{"formula": "ordered Ga0.4Al0.6Sb0.2P0.8", "sg": "No. 8", "xc": "PBEsol+D3(BJ)", "remark": "doubtful: it includes the strain energy of another functional's geometry", "E_form [eV/atom]": -0.3}
{"formula": "SrHfPt", "sg": "No. 129", "case": "(100)-oriented surface, 9.3 Å film", "xc": "PBEsol", "surface energy [J/m^2]": 1.2}
{"formula": "Mg2HfPd9", "sg": "No. 123", "case": "In on the Mg site, 1 in 4", "xc": "PBEsol", "DOS near EF (about ±0.4 eV) [states/eV per atom]": 0.752}
{"formula": "MgSc6Ir5", "sg": "No. 71", "case": "(001)-oriented surface, 6.9 Å film", "xc": "HSE06", "work function [eV]": 3.7}
{"formula": "Mg8La", "sg": "No. 139", "case": "(110)-oriented surface, 20.3 Å film", "xc": "r2SCAN+SOC", "work function [eV]": 3.4}
{"formula": "SrScHfPt2", "case": "slab model of the (100) surface, about 9 Å thick, with Ni for the outermost Pt", "xc": "HSE06", "remark": "doubtful: this k-mesh is coarse for a metal", "work function [eV]": 3.1}
{"formula": "Y3Zn2Al7", "sg": "C2/m", "xc": "PBEsol", "DOS near EF (about ±0.4 eV) [states/eV per atom]": 0.361}
{"formula": "NiCr2TiO6", "sg": "No. 146", "case": "neutral Ti antisite on the Cr site (site 1 of 2), 40-atom cell", "xc": "PBEsol", "calculated width of the largest electronic gap close to EF [eV]": 0.436, "calculated occupied-unoccupied gap [eV]": 0.000}
{"formula": "KNaZn3O4", "sg": "No. 8", "case": "neutral Na antisite on the Zn site (site 2 of 3), 27-atom cell", "xc": "LDA", "remark": "doubtful: the moment doesn't fit the electron count, so bands are partly filled on this k-mesh", "M_tot per cell [Bohr magnetons]": 0.861, "largest local spin magnetic moment μ_spin [Bohr magnetons]": 0.140}
{"formula": "Pd3Te2", "sg": "No. 72", "case": "(010)-oriented surface, 5.5 Å film", "xc": "PBEsol", "work function [eV]": 4.6}
{"formula": "Al2Mo3W2", "sg": "R-3m", "xc": "HSE06", "calculated energy band gap [eV]": 0.0}
{"formula": "Nb2C", "sg": "No. 164", "case": "Mn on the Nb site, 1 in 18", "xc": "BLYP", "DOS near EF (about ±0.4 eV) [states/eV per atom]": 0.530, "near-EF spin polarization [%]": -0.79, "largest local spin magnetic moment μ_spin [Bohr magnetons]": 2.409}
{"formula": "V2AlN", "sg": "R-3m", "case": "(11-20) surface, 4.3 Å film", "xc": "PBEsol", "DOS near EF (about ±0.2 eV) [states/eV per atom]": 1.000}
{"formula": "Mg5Sb", "sg": "No. 65", "case": "(100)-oriented surface, 8.9 Å film", "xc": "PBEsol", "work function [eV]": 3.8}
{"formula": "Sr4Au3Bi", "sg": "No. 139", "case": "Pd on the Au site (site 1 of 2), 1 in 15", "xc": "vdW-DF3-opt2", "substitution energy E_sub [eV]": 0.6}
{"formula": "ZrPdSi", "sg": "No. 189", "xc": "MS1", "DOS near EF (about ±0.2 eV) [states/eV per atom]": 0.408}
{"formula": "LaNi2Al3", "sg": "No. 191", "xc": "OFR2", "DOS near EF (about ±0.4 eV) [states/eV per atom]": 0.648}
{"formula": "Ca2CoPt3Si4", "sg": "No. 115", "xc": "PBEsol", "DOS near EF (about ±0.4 eV) [states/eV per atom]": 0.464, "near-EF spin polarization [%]": 5.20, "largest local spin magnetic moment μ_spin [Bohr magnetons]": 0.451}
{"formula": "La2Rh3CuGa4", "sg": "No. 115", "case": "Pt on the Rh site (4-fold site), 16.7% Pt", "xc": "r2SCAN+SOC", "DOS near EF (about ±0.4 eV) [states/eV per atom]": 0.662}
{"formula": "Ca2Ir2In", "sg": "No. 127", "case": "(100)-oriented surface, 13.7 Å film", "xc": "HSE12s", "remark": "doubtful: it includes the strain energy of another functional's geometry", "surface energy [J/m^2]": 1.1}
{"formula": "Fe3Al", "sg": "No. 123", "case": "Ru on the Fe site (next to 2 Al and 12 Fe), 1 in 24", "xc": "r²SCAN", "lattice parameter a [Å]": 3.036, "unit-cell parameter c [Å]": 5.355, "average distance from the impurity site to the 14 nearest atoms [Å]": 2.697, "atomic volume change ΔΩ/Ω0 [%]": 1.127}
{"formula": "H6PNO4", "sg": "No. 122", "case": "Sb on the P site, 1 in 4", "xc": "r²SCAN", "remark": "doubtful", "substitution energy E_sub [eV]": 5.1}
{"formula": "K4AgAuBr10", "sg": "No. 99", "xc": "HSE06", "E_form [eV/atom]": -1.1}
{"formula": "γ-Ba4Ta2O9", "sg": "No. 176", "case": "Ru on the Ta site, 1 in 4", "xc": "SevenNet-l3i5 (machine-learned potential)", "substitution energy E_sub [eV]": 7.4}
{"formula": "Y3AgAl3Ge2", "sg": "No. 157", "case": "neutral Ge monovacancy, 27-atom cell", "xc": "optPBE-vdW", "DOS near EF (about ±0.4 eV) [states/eV per atom]": 0.457}
{"formula": "TiNb3CN3", "sg": "No. 160", "case": "(11-20)-oriented surface, 4.6 Å film", "xc": "HSE06", "calculated energy band gap [eV]": 0.0}
{"formula": "WN2", "sg": "No. 181", "xc": "PET-MAD-S 1.6+D3(BJ) (machine-learned potential)", "E_form [eV/atom]": -0.3}
{"formula": "WMo2Cr", "sg": "No. 99", "case": "(110)-oriented surface, 4.3 Å film", "xc": "PBEsol", "surface energy [J/m^2]": 3.1}
{"formula": "TiNbMoCo", "sg": "Imm2", "case": "(100) surface, 11.1 Å film", "xc": "r²SCAN", "calculated energy band gap [eV]": 0.0}
{"formula": "orthorhombic La2CuO4", "xc": "vdW-DF2", "DOS near EF (about ±0.4 eV) [states/eV per atom]": 0.150}
{"formula": "Au2ZnAt4", "sg": "No. 121", "case": "(101)-oriented surface, 5.7 Å film", "xc": "PET-MAD-S 1.6 (machine-learned potential)", "surface energy [J/m^2]": 0.0}
{"formula": "LiMnSb", "sg": "No. 129", "xc": "MS2", "calculated width of the largest electronic gap close to EF [eV]": 0.587, "calculated occupied-unoccupied gap [eV]": 0.587}